Relaxed structures from a DFT study of O on N's site at the perfect basal screw dislocation in AlN (P63mc)

They can include metastable forms and reference structures, such as a clean host or a free molecule. Learned potentials proposed many of the starting structures, and made any amorphous part.

The defect in the dipole's cell (Al288N287O, net moment 1 μB), relaxed in r2SCAN:
576
Lattice="16.2484 -14.9327 1.5532 16.1962 14.9327 -1.5536 0 0 12.4276" pbc="T T T"
N 22.72 7.172 -0.558
Al 10.13 7.769 -0.62
Al 11.918 10.266 -0.503
Al 11.949 5.29 -0.371
N 11.927 7.187 -0.444
Al 20.931 7.773 -0.394
N 15.53 9.671 -0.381
N 20.934 9.67 -0.421
Al 17.325 10.258 -0.352
Al 22.735 5.285 -0.346
N 17.328 7.182 -0.311
Al 15.534 7.774 -0.34
N 17.317 12.155 -0.314
Al 15.523 12.747 -0.328
N 15.549 4.692 -0.226
N 20.952 4.684 -0.204
Al 17.342 5.284 -0.198
N 11.931 2.194 -0.125
Al 15.539 2.793 -0.051
Al 29.036 2.811 -0.057
N 17.327 2.2 0.026
N 3.774 2.198 0.14
Al 20.939 2.784 0.098
N 15.553 -0.291 0.173
Al 11.956 0.291 0.19
Al 17.341 0.3 0.187
N 17.35 -2.78 0.33
Al 15.557 -2.188 0.294
N 20.936 -0.301 0.312
N 22.724 2.195 0.264
N 11.96 -2.794 0.371
Al 20.945 -2.197 0.436
N 10.194 -0.308 0.369
Al 10.173 -2.195 0.516
Al 22.72 0.302 0.455
Al 7.448 2.784 0.496
N 10.164 -5.282 0.631
Al 22.755 -4.683 0.626
N 22.739 -2.786 0.62
N 7.447 4.681 0.561
Al 25.453 5.186 0.589
N 26.376 -5.263 0.877
Al 26.36 -2.153 0.91
N 26.342 -0.219 0.908
Al 9.23 5.272 0.947
N 9.217 7.172 0.919
Al 6.535 -4.677 0.974
N 6.521 -2.777 0.976
Al 23.657 7.748 0.956
N 28.15 -2.762 1.097
Al 12.836 7.778 1.113
N 12.831 9.676 1.061
Al 20.023 10.257 1.143
Al 4.729 -2.199 1.171
Al 28.147 0.319 1.199
N 12.856 4.692 1.215
N 23.679 4.703 1.235
N 14.63 7.186 1.214
N 20.024 7.182 1.181
Al 18.23 7.772 1.232
N 18.228 9.669 1.198
Al 14.627 10.26 1.166
N 14.619 12.157 1.21
Al 18.221 12.743 1.246
N 4.716 -0.302 1.345
N 31.768 -0.287 1.322
Al 6.481 0.32 1.29
N 9.18 2.189 1.253
Al 14.646 5.287 1.304
Al 20.041 5.287 1.337
Al 1.114 0.303 1.393
Al 12.845 2.797 1.415
N 18.248 4.691 1.372
N 14.633 -12.73 1.528
N 14.632 2.2 1.513
N 28.188 2.211 1.49
Al 18.244 -12.135 1.627
Al 18.236 2.791 1.565
Al 26.491 2.98 1.613
Al 14.649 0.299 1.708
N 20.019 2.197 1.658
Al 4.685 2.803 1.738
N 12.877 -10.23 1.801
N 18.264 -10.237 1.784
Al 14.671 -9.644 1.766
N 12.869 -0.3 1.758
N 18.243 -0.294 1.763
Al 20.031 0.3 1.831
Al 23.712 2.809 1.823
Al 20.054 -9.643 1.894
N 14.666 -7.747 1.875
Al 18.259 -7.16 1.909
Al 12.876 -7.148 1.936
N 18.259 -5.265 1.925
Al 14.664 -4.672 1.912
N 14.66 -2.779 1.86
Al 12.864 -2.197 1.899
Al 18.25 -2.191 1.88
Al 9.221 0.276 1.915
N 6.437 2.173 1.91
N 20.052 -7.75 2.001
N 12.873 -5.26 1.984
Al 20.054 -4.681 2.007
N 20.042 -2.785 1.983
N 9.236 -2.784 2.113
N 23.669 -0.269 2.061
N 26.471 4.804 2.131
Al 6.51 5.265 2.102
N 9.244 -7.801 2.15
Al 23.671 -7.173 2.222
N 23.675 -5.271 2.195
Al 9.25 -4.686 2.205
Al 23.657 -2.175 2.178
Al 25.464 -4.666 2.409
N 25.453 -2.757 2.438
N 7.458 -5.275 2.504
Al 7.454 -2.191 2.514
Al 25.444 0.332 2.5
Al 10.13 7.768 2.485
N 10.165 4.684 2.552
N 22.717 7.188 2.56
Al 11.924 10.259 2.604
N 3.817 -2.78 2.725
Al 29.072 -2.182 2.672
N 7.496 -0.294 2.707
N 29.073 -0.286 2.747
Al 11.948 5.289 2.735
N 11.928 7.188 2.661
Al 20.927 7.777 2.713
N 15.53 9.67 2.725
N 20.932 9.674 2.686
Al 10.159 2.799 2.793
Al 22.727 5.3 2.771
N 17.328 7.182 2.795
Al 15.533 7.773 2.766
Al 17.326 10.258 2.754
N 17.319 12.154 2.792
Al 15.525 12.743 2.779
N 2.02 -0.292 2.926
Al 3.806 0.308 2.942
Al 30.866 0.298 2.887
N 25.393 2.214 2.868
N 15.549 4.692 2.88
N 20.946 4.694 2.908
Al 17.342 5.284 2.907
N 11.931 2.194 2.981
N 17.343 -12.733 3.149
Al 15.558 -12.136 3.11
N 17.327 2.201 3.129
Al 15.539 2.793 3.054
Al 29.114 2.817 3.071
N 3.776 2.198 3.246
Al 20.931 2.792 3.198
N 15.576 -10.238 3.3
Al 17.365 -9.644 3.344
N 15.554 -0.29 3.279
Al 11.956 0.291 3.296
Al 17.341 0.301 3.292
N 20.963 -10.232 3.447
Al 12.031 -9.582 3.42
N 17.359 -7.749 3.45
Al 15.567 -7.154 3.433
N 17.35 -2.779 3.435
Al 15.558 -2.187 3.401
N 20.939 -0.303 3.415
N 22.69 2.2 3.369
N 11.99 -7.704 3.505
N 15.564 -5.261 3.464
Al 17.358 -4.674 3.472
N 11.962 -2.796 3.478
Al 20.948 -2.197 3.54
N 10.195 -0.309 3.476
Al 20.963 -7.168 3.574
N 20.966 -5.27 3.572
Al 11.963 -4.691 3.554
Al 10.175 -2.196 3.622
Al 22.719 0.316 3.559
Al 7.448 2.783 3.603
N 22.756 -7.768 3.748
Al 10.17 -7.19 3.688
N 10.168 -5.281 3.736
Al 22.758 -4.677 3.727
N 22.746 -2.777 3.716
N 7.447 4.68 3.668
Al 25.445 5.329 3.719
N 26.377 -5.263 3.981
Al 26.372 -2.178 4.024
N 9.216 7.171 4.025
Al 6.534 -4.675 4.076
N 6.52 -2.775 4.08
N 26.387 -0.283 4.052
Al 9.229 5.271 4.053
Al 23.639 7.785 4.069
N 28.165 -2.777 4.204
Al 12.836 7.774 4.22
N 12.833 9.67 4.17
Al 4.729 -2.199 4.277
Al 28.168 0.298 4.306
N 12.855 4.692 4.321
N 23.704 4.689 4.332
N 14.631 7.184 4.321
N 20.02 7.186 4.289
Al 18.227 7.773 4.339
N 18.227 9.67 4.306
Al 14.628 10.257 4.274
Al 20.022 10.259 4.251
N 14.623 12.153 4.318
N 31.773 -0.293 4.431
Al 6.481 0.32 4.397
N 9.18 2.189 4.359
Al 14.646 5.286 4.41
Al 20.033 5.29 4.443
Al 18.222 12.742 4.353
N 4.716 -0.302 4.453
Al 1.118 0.3 4.5
Al 12.845 2.796 4.521
Al 26.421 2.837 4.509
N 18.243 4.692 4.479
N 14.681 -12.738 4.645
N 14.631 2.201 4.619
N 28.179 2.2 4.556
Al 18.247 -12.135 4.733
Al 18.231 2.791 4.671
Al 14.649 0.299 4.814
N 20.01 2.195 4.761
Al 4.685 2.802 4.846
N 12.929 -10.228 4.918
N 18.266 -10.236 4.89
Al 14.702 -9.634 4.883
N 12.869 -0.299 4.865
N 18.242 -0.296 4.868
Al 20.03 0.298 4.933
Al 23.681 2.764 4.916
Al 20.055 -9.644 4.999
N 14.677 -7.74 4.987
Al 18.26 -7.16 5.015
N 18.259 -5.265 5.031
Al 14.668 -4.669 5.021
N 14.661 -2.777 4.967
Al 12.866 -2.195 5.005
Al 18.251 -2.193 4.986
Al 9.221 0.274 5.021
N 6.437 2.173 5.018
N 20.053 -7.75 5.107
Al 12.886 -7.137 5.059
N 12.876 -5.252 5.102
Al 20.055 -4.683 5.112
N 20.043 -2.788 5.087
N 26.44 4.684 5.137
N 9.237 -2.781 5.219
N 23.664 -0.282 5.161
Al 6.51 5.263 5.209
N 9.23 -7.721 5.278
Al 23.67 -7.176 5.327
N 23.672 -5.274 5.299
Al 9.251 -4.683 5.309
Al 23.656 -2.184 5.281
Al 25.463 -4.676 5.515
N 25.45 -2.774 5.546
N 7.452 -5.251 5.615
Al 7.453 -2.192 5.62
Al 25.443 0.302 5.59
Al 10.131 7.763 5.591
N 10.165 4.684 5.659
N 22.713 7.182 5.661
Al 11.924 10.254 5.71
N 3.818 -2.78 5.833
Al 29.076 -2.19 5.779
N 7.496 -0.294 5.814
Al 11.949 5.287 5.842
N 11.929 7.185 5.769
Al 20.924 7.777 5.821
N 15.53 9.669 5.833
N 20.931 9.675 5.794
N 29.084 -0.293 5.857
N 25.377 2.193 5.857
Al 10.159 2.799 5.901
Al 22.725 5.289 5.864
N 17.326 7.183 5.903
Al 15.532 7.772 5.874
Al 17.325 10.258 5.862
N 17.319 12.154 5.9
Al 15.525 12.743 5.887
N 2.021 -0.293 6.036
Al 3.805 0.308 6.05
Al 30.87 0.297 5.994
N 15.546 4.692 5.987
N 20.944 4.69 6.01
Al 17.338 5.285 6.014
N 11.932 2.194 6.088
Al 15.578 -12.136 6.226
N 17.321 2.199 6.235
Al 15.535 2.793 6.16
Al 29.094 2.807 6.154
N 17.356 -12.736 6.261
Al 20.922 2.787 6.3
N 15.591 -10.239 6.416
N 15.552 -0.291 6.386
Al 11.956 0.291 6.403
Al 17.339 0.3 6.397
N 3.777 2.198 6.356
Al 12.003 -9.623 6.501
Al 17.374 -9.643 6.456
Al 15.573 -7.152 6.545
N 17.35 -2.78 6.541
Al 15.558 -2.187 6.509
N 20.934 -0.31 6.519
N 22.678 2.186 6.471
N 20.962 -10.232 6.554
N 11.97 -7.729 6.61
N 17.364 -7.748 6.559
N 15.567 -5.26 6.574
Al 17.36 -4.674 6.579
N 11.963 -2.787 6.587
Al 20.946 -2.203 6.645
N 10.195 -0.307 6.583
Al 20.962 -7.171 6.68
N 20.963 -5.273 6.678
Al 11.967 -4.677 6.665
Al 10.174 -2.194 6.73
Al 22.715 0.302 6.66
Al 7.448 2.784 6.711
Al 10.172 -7.15 6.805
N 10.171 -5.258 6.849
Al 22.756 -4.683 6.831
N 22.742 -2.785 6.818
N 7.446 4.681 6.776
Al 25.433 5.296 6.779
N 22.755 -7.77 6.854
N 26.379 -5.271 7.088
Al 26.37 -2.189 7.125
N 26.383 -0.294 7.146
N 9.217 7.171 7.133
Al 6.53 -4.666 7.187
N 6.519 -2.769 7.19
Al 9.23 5.271 7.161
Al 23.64 7.774 7.17
N 28.164 -2.781 7.31
Al 12.836 7.773 7.328
N 12.833 9.669 7.278
Al 4.727 -2.196 7.386
Al 28.164 0.288 7.407
N 12.855 4.692 7.429
N 23.693 4.68 7.426
N 14.631 7.184 7.429
N 20.018 7.184 7.395
Al 18.225 7.773 7.446
N 18.226 9.669 7.413
Al 14.628 10.256 7.381
Al 20.021 10.259 7.358
N 14.622 12.153 7.426
N 31.772 -0.293 7.541
Al 6.48 0.32 7.504
N 9.18 2.19 7.467
Al 26.41 2.826 7.498
Al 14.646 5.285 7.519
Al 20.029 5.288 7.546
Al 18.22 12.743 7.461
N 4.715 -0.3 7.561
Al 1.116 0.301 7.609
N 28.167 2.187 7.64
Al 12.845 2.796 7.63
N 18.239 4.691 7.584
N 14.672 -12.738 7.744
N 14.632 2.201 7.728
Al 18.249 -12.136 7.846
Al 18.222 2.79 7.775
Al 14.65 0.3 7.922
N 19.996 2.189 7.86
N 12.911 -10.237 8.011
N 18.268 -10.237 8.003
Al 14.69 -9.641 7.984
N 12.87 -0.296 7.974
N 18.237 -0.299 7.974
Al 20.024 0.292 8.036
Al 4.685 2.802 7.954
Al 23.67 2.757 8.005
Al 20.056 -9.644 8.109
N 14.672 -7.745 8.091
Al 18.261 -7.16 8.125
N 18.258 -5.266 8.139
Al 14.666 -4.673 8.129
N 14.66 -2.779 8.075
Al 12.866 -2.192 8.115
Al 18.248 -2.195 8.092
Al 9.221 0.276 8.129
N 6.437 2.173 8.126
N 20.053 -7.751 8.215
Al 12.879 -7.151 8.162
N 12.874 -5.262 8.207
Al 20.053 -4.686 8.219
N 20.039 -2.793 8.192
N 26.434 4.672 8.198
N 9.235 -2.777 8.329
N 23.656 -0.301 8.262
Al 6.51 5.264 8.318
N 9.233 -7.744 8.367
Al 23.669 -7.18 8.433
N 23.67 -5.28 8.404
Al 9.248 -4.676 8.421
Al 23.653 -2.199 8.383
Al 25.461 -4.685 8.62
N 25.446 -2.788 8.647
N 7.452 -5.258 8.72
Al 7.452 -2.187 8.73
Al 25.433 0.301 8.664
Al 10.13 7.766 8.701
N 25.37 2.19 8.843
N 10.165 4.685 8.767
N 22.712 7.175 8.764
Al 11.925 10.254 8.819
N 3.817 -2.779 8.941
Al 29.075 -2.193 8.885
N 7.495 -0.291 8.922
N 11.928 7.187 8.877
Al 20.924 7.775 8.927
N 15.529 9.67 8.942
N 20.932 9.672 8.9
N 29.077 -0.296 8.964
Al 10.159 2.8 9.008
Al 11.949 5.289 8.951
Al 22.715 5.283 8.959
N 17.327 7.182 9.011
Al 15.533 7.773 8.982
Al 17.325 10.258 8.97
N 17.317 12.154 9.008
Al 15.522 12.744 8.995
N 2.018 -0.293 9.144
Al 30.863 0.295 9.101
N 15.548 4.692 9.095
N 20.936 4.684 9.111
Al 17.341 5.284 9.123
Al 3.804 0.308 9.158
N 11.931 2.195 9.196
Al 15.562 -12.139 9.333
N 17.325 2.199 9.347
Al 15.538 2.793 9.27
Al 29.063 2.791 9.256
N 17.346 -12.735 9.369
Al 20.9 2.782 9.394
N 15.58 -10.242 9.521
N 15.553 -0.291 9.494
Al 11.956 0.293 9.511
Al 17.34 0.299 9.506
N 3.773 2.199 9.463
N 22.643 2.159 9.54
Al 11.994 -9.636 9.599
Al 17.366 -9.646 9.563
Al 15.557 -2.189 9.616
N 20.921 -0.319 9.624
N 20.963 -10.232 9.663
N 17.36 -7.75 9.666
N 11.967 -7.741 9.715
Al 15.567 -7.157 9.652
N 15.565 -5.264 9.681
Al 17.358 -4.676 9.687
N 11.961 -2.793 9.693
N 17.35 -2.781 9.651
N 10.195 -0.307 9.691
Al 20.961 -7.172 9.789
N 20.96 -5.275 9.787
Al 11.963 -4.686 9.77
Al 10.174 -2.193 9.838
Al 20.94 -2.209 9.75
Al 22.701 0.275 9.756
Al 7.448 2.784 9.818
Al 10.168 -7.169 9.905
Al 22.753 -4.69 9.936
N 22.736 -2.796 9.921
N 7.447 4.681 9.883
Al 25.42 5.28 9.864
N 22.755 -7.767 9.963
N 10.167 -5.272 9.953
N 26.377 -5.265 10.199
Al 26.368 -2.206 10.217
N 26.375 -0.317 10.223
N 9.216 7.173 10.241
Al 6.531 -4.67 10.293
N 6.519 -2.772 10.297
Al 9.229 5.273 10.268
Al 23.64 7.768 10.274
N 28.165 -2.782 10.417
Al 12.836 7.776 10.437
N 12.831 9.674 10.388
Al 4.727 -2.197 10.493
Al 28.15 0.276 10.512
Al 26.367 2.802 10.53
N 12.856 4.693 10.536
N 23.674 4.654 10.52
N 14.63 7.185 10.537
N 20.023 7.181 10.504
N 18.228 9.669 10.52
Al 14.626 10.259 10.489
Al 20.023 10.257 10.466
N 14.616 12.156 10.534
N 31.766 -0.291 10.649
Al 6.48 0.32 10.611
N 9.18 2.19 10.574
Al 14.646 5.286 10.626
Al 18.229 7.772 10.554
Al 18.221 12.743 10.568
N 4.715 -0.301 10.667
Al 1.111 0.301 10.716
Al 12.845 2.797 10.737
N 18.246 4.689 10.694
Al 20.037 5.284 10.657
N 14.632 2.201 10.835
N 28.115 2.172 10.754
N 14.65 -12.74 10.852
Al 18.233 2.789 10.889
Al 18.243 -12.136 10.952
Al 14.65 0.299 11.03
N 20.017 2.193 10.982
Al 23.566 2.752 11.049
N 12.895 -10.252 11.116
N 18.264 -10.238 11.109
Al 14.676 -9.647 11.09
N 12.87 -0.298 11.08
N 18.241 -0.296 11.084
Al 20.029 0.294 11.149
Al 4.685 2.803 11.06
Al 20.053 -9.644 11.216
N 14.664 -7.751 11.198
Al 18.259 -7.161 11.231
N 18.259 -5.266 11.246
Al 14.662 -4.676 11.236
N 14.659 -2.781 11.182
Al 12.865 -2.194 11.221
Al 18.25 -2.193 11.201
Al 9.221 0.276 11.236
N 6.436 2.173 11.232
N 20.052 -7.751 11.323
Al 12.87 -7.16 11.268
N 12.871 -5.269 11.313
Al 20.054 -4.684 11.328
N 20.042 -2.789 11.305
N 26.409 4.609 11.274
N 9.235 -2.782 11.435
N 23.614 -0.336 11.372
Al 6.51 5.266 11.424
N 9.229 -7.762 11.469
Al 23.67 -7.173 11.543
N 23.671 -5.269 11.515
Al 9.248 -4.684 11.527
Al 23.633 -2.217 11.493
O 25.15 1.982 11.5
Al 25.463 -4.672 11.733
Al 25.388 0.213 11.712
N 7.453 -5.265 11.824
N 25.446 -2.763 11.761
Al 7.453 -2.191 11.837
N 10.165 4.685 11.873
N 3.817 -2.78 12.047
Al 29.07 -2.184 11.995
N 7.495 -0.294 12.029
N 29.064 -0.285 12.075
Al 10.159 2.8 12.115
N 2.019 -0.292 12.249
Al 30.854 0.303 12.208
Al 3.804 0.308 12.264
Al 15.55 -12.138 12.437
N 17.337 -12.734 12.475
N 15.572 -10.242 12.626
Al 11.968 -9.652 12.7
Al 17.361 -9.646 12.668
N 20.963 -10.231 12.769
N 11.956 -7.753 12.821
N 17.358 -7.751 12.772
Al 15.566 -7.158 12.755
N 15.565 -5.264 12.786
Al 17.358 -4.675 12.793
Al 20.962 -7.17 12.896
N 20.963 -5.272 12.895
Al 11.959 -4.687 12.874
Al 10.158 -7.186 13.017
N 22.756 -7.766 13.07
